Simulation summary

When the neutral Se vacancy (V_Se) in GeSe2 (Fdd2, orthorhombic) (16b position, fractional coordinates (0.09, 0.23, 0.09), selenium-rich conditions) is calculated with r2SCAN+rVV10, the unrelaxed formation energy is 2.08 eV and the change of net moment is 0.0 μB.

When the vacancy–Al complex (V_O–Al_Ga) in beta-Ga2O3 (C2/m, monoclinic) is calculated with HSE06 hybrid DFT (remark: Al_Ga–v_O(+2) has rearranged away from the named sites; shallow levels aren't counted), the highest stable charge is 2 e.

We ran r2SCAN meta-GGA on the (110) surface of Rb3MnH5 (I4/mcm) (ending in half a plane of Rb2H2 over Rb) and found that its tensile surface stress averaged over directions is -0.1 N/m.

We ran r2SCAN meta-GGA on a chemically disordered alloy of Ru0.5Ti0.5O2 (P42/mnm, tetragonal) and found that its mixing energy is 34.1 meV/atom, its interaction parameter is 0.410 eV per shared site, its net spin moment is 0.00 μB/atom, its density is 5.60 g/cm³ and its volume above Vegard's law is 0.7 %.

When La on the Sr site (La_Sr) in MgSiSr (Pnma, orthorhombic) (under the most favorable growth conditions for the defect) is calculated with r2SCAN with HSE06 band edges, the formation energy with Fermi level at valence band top (charge +1) is -0.06 eV and the formation energy with Fermi level at valence band top (charge 0) is 0.29 eV.

We ran r2SCAN meta-GGA on the neutral Ti vacancy (V_Ti) in beta-Bi2O11Ti4 (4i site at (0.12, 0, 0.53), Ti-rich conditions) and found that its defect formation energy is 12.3 eV.

We ran r2SCAN+rVV10 on AuAsS (Pca21) and found that its energy above hull is 5 meV/atom, its cohesive energy is 3.42 eV/atom, its density is 7.70 g/cm³ and its formation energy with spin-orbit coupling is -0.111 eV/atom.

When the (10-11) surface plane of strontium fluorapatite (FO12P3Sr5) (outermost layer a half-occupied layer of O, subsurface Sr, a half-occupied layer of O and O, from the bulk band edges) is calculated with HSE06 hybrid DFT, the ionization potential is 6.7 eV.

We ran r2SCAN+rVV10 on the (010) surface of HgCd2S3 (Cc) (ending in HgCdS2 over Cd2S2) and found that its outer atoms move out from slab middle (S) is 0.16 Å, its outer atoms move out from slab middle (Hg) is -0.48 Å and its outer atoms move out from slab middle (Cd) is -0.51 Å.

When an As antisite on the In site (As_In) in luzonite-type As4Ga3In (under the most favorable growth conditions for the defect) is calculated with r2SCAN+rVV10 with HSE06 band edges, the formation energy with Fermi level in mid gap is 1.22 eV.

When the (10-14) surface of 9R-BaMnO3 (R-3m) (ending in half a plane of O over Mn, from the bulk band edges) is calculated with r2SCAN+U, the ionization potential is 6.1 eV.

When a H interstitial (H_i) in AsNa3 (P63/mmc, hexagonal) is calculated with r2SCAN with HSE06 band edges, the transition level above valence band (+1/0) is 0.73 eV and the transition level below conduction band (+1/0) is 0.01 eV.

Experimentally, ZnSe (F-43m) has a work function of 4.84 eV. When the (110) surface of ZnSe (Fm-3m) (ending in half a plane of ZnSe over ZnSe) is calculated with r2SCAN meta-GGA, the work function is 5.2 eV.

When the Ge–Ca complex (Ge_Zr–Ca_Zr) in m-O2Zr is calculated with HSE06 hybrid DFT, the binding energy (positive if they attract) (Ca_Zr(-2) + Ge_Zr(0) → Ca_Zr–Ge_Zr(-2)) is 0.43 eV and the binding energy (positive if they attract) (Ca_Zr(-2) + Ge_Zr(-2) → Ca_Zr–Ge_Zr(-4)) is -0.45 eV.

We ran HSE06 hybrid DFT on the (10-1) surface plane of FGaO6P2 (C2/c, monoclinic) (outermost layer PO, subsurface GaO4F, from the bulk band edges) and found that its electron affinity is 4.4 eV.

When dilute-limit Ta incorporation in FeB-type SiTi (Pnma, orthorhombic) is calculated with r2SCAN meta-GGA (remark: it replaces Ti), the heat of solution at saturation is 0.04 eV and the change of volume is 0.4 Å³ per solute atom.

When Sn on the Tl site (Sn_Tl) in Li5O4Tl (P42/nmc, tetragonal) (under the most favorable growth conditions for the defect) is calculated with r2SCAN with HSE06 band edges (remark: further charges may be stable), the formation energy with Fermi level at valence band top (charge +1) is -1.22 eV.

Experiment gives Sc2(SO4)3 (R-3) a formation enthalpy of -881 kcal/mol, or -2.247 eV/atom (298 K, solution calorimetry). When Sc2(SO4)3 (R-3c) is calculated with r2SCAN meta-GGA, the energy of formation is -2.2 eV per atom.

We ran r2SCAN+rVV10 on CeSSe2 (P21/m, monoclinic) and found that its exfoliation energy is 19.3 meV/Å², its exfoliation energy is 54 meV/atom, its layer ionisation energy is 6.21 eV and its layer electron affinity is 5.48 eV.

We ran HSE06 hybrid DFT on the (001) surface plane of AuCsTe (Pmma, orthorhombic) (outermost layer CsTe, subsurface 2 Au, from the bulk band edges) and found that its electron affinity is 2.2 eV.

When a chemically disordered alloy of MoS1.486Se0.514 (R3m, rhombohedral) is calculated with r2SCAN+rVV10, the mean nearest neighbour distances (Mo–S) is 2.40 Å and the mean nearest neighbour distances (Mo–Se) is 2.52 Å.

When interstitial vanadium diffusion in α-quartz O2Si (q = +2, unpaired electrons: 3) is calculated with HSE06 hybrid DFT (remark: this method missed its lab check), the migration barrier (along [0 0 1]) is 0.43 eV.

When a N antisite on the O site (N_O) in AlNOZn (Pmc21, orthorhombic) is calculated with r2SCAN with HSE06 band edges, the zero phonon line (electron capture at charge 0) is 2.24 eV, the relaxation energy (electron capture at charge 0) is 0.45 eV, the mean phonon energy (electron capture at charge 0) is 70 meV, the lower bound on the Huang Rhys factor (electron capture at charge 0) is 6.5, the classical barrier to nonradiative capture (electron capture at charge 0) is 1.76 eV and the emission peak if radiative (electron capture at charge 0) is 1.79 eV.

We ran HSE06 hybrid DFT on the F–Ag complex (F_O–Ag_Zn) in OZn and found that its binding energy (positive if they attract) (Fermi level at the valence band's top) is 0.24 eV, its binding energy (positive if they attract) (Fermi level at mid-gap) is 0.91 eV, its binding energy (positive if they attract) (Fermi level at the conduction band's bottom) is 0.91 eV and its binding energy (positive if they attract) (between neutral defects) is 2.30 eV.